DFT results

wurtzite ZnO (P63mc), Al on Zn's site next to S on O's site
functional: HSE06 hybrid DFT
binding energy of the complex (positive if bound) for Al_Zn[1+] + S_O[0] → (Al_Zn-S_O)[1+]: -0.50 eV

theta-alumina, gallium substitutional on aluminum complexed with a gallium substitutional on aluminum
functional: HSE06 hybrid DFT
remark: some electrons of Ga_Al–Ga_Al(-2) may be the host's own; the host may rearrange around Ga_Al–Ga_Al(-2)
binding energy of the complex (positive if bound) for n-type limit, EF = Ec: 0.10 eV

polar orthorhombic hafnium oxide (Pca21), lanthanum substitutional on hafnium complexed with an yttrium substitutional on hafnium
functional: PBE0
remark: the host may rearrange around La_Hf–Y_Hf(+1); the host may rearrange around La_Hf(+1)
binding energy of the complex (positive if bound) for La_Hf[1+] + Y_Hf[0] → (La_Hf-Y_Hf)[1+]: 0.72 eV

monoclinic IGZO (P2/m), lithium substitutional on zinc complexed with the zinc vacancy, ordered alloy
functional: HSE06 hybrid DFT
remark: the host may rearrange around Li_Zn–v_Zn(0)
binding energy of the complex (positive if bound) for EF = Ev + Eg/2: -0.18 eV

beta-gallium oxide (C2/m), carbon substitutional on oxygen complexed with the oxygen vacancy
functional: PBE0
binding energy of the complex (positive if bound) for C_O[0] + V_O[2+] → (C_O-V_O)[2+]: 0.56 eV
binding energy of the complex (positive if bound) for C_O[0] + V_O[0] → (C_O-V_O)[0]: 0.48 eV
binding energy of the complex (positive if bound) for C_O[2−] + V_O[0] → (C_O-V_O)[2−]: 0.68 eV

silicon-I, substitutional gallium complexed with substitutional antimony
functional: HSE06 hybrid DFT
binding energy of the complex (positive if bound) for Ga_Si[1−] + Sb_Si[1+] → (Ga_Si-Sb_Si)[0]: 0.64 eV

monoclinic zirconia (P21/c), magnesium substitutional on zirconium complexed with a nitrogen substitutional on oxygen
functional: HSE06 hybrid DFT
remark: Mg_Zr–N_O(+5) has rearranged away from the named sites; Mg_Zr–N_O(+5) may not be converged; the host may rearrange around Mg_Zr(+2)
binding energy of the complex (positive if bound) for Fermi level at the host's own trapped hole's level: 2.58 eV

monoclinic HZO (Pc), aluminum substitutional on zirconium complexed with a strontium substitutional on hafnium, ordered alloy
functional: r2SCAN meta-GGA
binding energy of the complex (positive if bound) for Al_Zr[1−] + Sr_Hf[2−] → (Al_Zr-Sr_Hf)[3−]: -0.02 eV

alpha-quartz silica (P3221), nitrogen substitutional on oxygen complexed with interstitial sodium
functional: PBE0
remark: the host may rearrange around N_O–Na_i(-2); some electrons of N_O–Na_i(-2) may be the host's own; the host may rearrange around Na_i(-1)
binding energy of the complex (positive if bound) for N_O[1−] + Na_i[1−] → (N_O-Na_i)[2−]: -0.09 eV

4H-SiC (P63mc), C on Si's site next to interstitial N
functional: r2SCAN meta-GGA
remark: C_Si–N_i(-1) can rearrange into a lower defect; C_Si–N_i can rearrange into a lower defect; N_i can rearrange into a lower defect
binding energy of the complex (positive if bound) for C_Si[0] + N_i[1−] → (C_Si-N_i)[1−]: 1.78 eV

α-quartz GeO2 (P3121), Hf on Ge's site next to a vacancy of Ge
functional: r2SCAN meta-GGA
remark: Hf_Ge–v_Ge(-2) can rearrange into a lower defect; v_Ge can rearrange into a lower defect
binding energy of the complex (positive if bound) for Hf_Ge[0] + V_Ge[2−] → (Hf_Ge-V_Ge)[2−]: 1.56 eV

wurtzite GaN (P63mc), Be on Ga's site next to Be on Ga's site
functional: HSE06 hybrid DFT
binding energy of the complex (positive if bound) for EF = Ev + Eg/2: -0.54 eV
binding energy of the complex (positive if bound) for n-type limit, EF = Ec: -0.54 eV
binding energy of the complex (positive if bound) for neutral defects: 0.43 eV

2H-molybdenum disulfide (P63/mmc), selenium substitutional on sulfur complexed with the sulfur vacancy
functional: r2SCAN meta-GGA
binding energy of the complex (positive if bound) for Se_S[0] + V_S[0] → (Se_S-V_S)[0]: 0.02 eV

bixbyite In2O3 (Ia-3), Si on In's site next to interstitial F
functional: HSE06 hybrid DFT
remark: the host may rearrange around Si_In–F_i(+1); Si_In–F_i can rearrange into a lower defect; F_i can rearrange into a lower defect
binding energy of the complex (positive if bound) for Si_In[1+] + F_i[0] → (Si_In-F_i)[1+]: 1.05 eV

wurtzite beryllium oxide, oxygen divacancy
functional: HSE06 hybrid DFT
binding energy of the complex (positive if bound) for V_O[1+] + V_O[1+] → (V_O-V_O)[2+]: 0.15 eV
binding energy of the complex (positive if bound) for V_O[0] + V_O[1+] → (V_O-V_O)[1+]: 0.23 eV
binding energy of the complex (positive if bound) for V_O[0] + V_O[0] → (V_O-V_O)[0]: 0.16 eV
binding energy of the complex (positive if bound) for V_O[1−] + V_O[0] → (V_O-V_O)[1−]: 0.92 eV
binding energy of the complex (positive if bound) for V_O[2−] + V_O[0] → (V_O-V_O)[2−]: 1.22 eV